Simulation summary

Calculations on CoZnO$_{3}$ in P$\bar{1}$ with r²SCAN+U yield a field gradient Vzz (Zn) of 2.77 ×10²¹ V/m², a field gradient's asymmetry (Zn) of 0.54, a quadrupole coupling size (Zn) of 8.17 MHz, a highest NQR line (Zn) of 2.33 MHz, a field gradient Vzz (Co) of -15.5 ×10²¹ V/m² and a field gradient's asymmetry (Co) of 0.04. Calculations on Mg$_{6}$Sb$_{2}$PN in Fm$\bar{3}$m with DFT-r2SCAN yield a field gradient Vzz (N) of 0.00 ×10²¹ V/m².